- Ge2Sn2TeSSe2 in Cm, monoclinic: HSE06 (remark: doubtful: it includes the strain energy of another functional's geometry) E$_{mix}$ (ref. GeSnSSe and GeSnTeSe, both Cm) 20.15 meV/atom